At the LAK on r²SCAN geometries level, an O atom (bonded to 3 In and 1 Ga at 1.93 to 2.56 Å) in amorphous ternary oxide containing indium and gallium in a mole ratio of 1 to 2 (defect-free, quenched sample 5) (remark: such values missed their lab check; a learned potential made the glass) shows a ¹⁷O NMR quadrupolar coupling parameter C_Q of 3.25 MHz.
At the HSE06 on r²SCAN geometries level, an O atom (bonded to 2 In, 1 Ga and 1 Zn; 3.78 Å from the defect) at an O vacancy holding one H (charge -1; as H on metal; the missing O was bonded to 1 In, 2 Ga and 1 Zn; nearest metals Ga at 1.5 Å, Zn at 1.7 Å, In at 2.4 Å, Ga at 2.5 Å and Ga at 2.9 Å) in InGaZnO4 in the amorphous state (remark: such values missed their lab check; a learned potential made the glass; it may ionize in a larger cell; metals trap two of the electrons, and in HSE06 such forms are almost never as stable as charge +1) shows a ¹⁷O NMR quadrupolar coupling parameter C_Q of -3.82 MHz.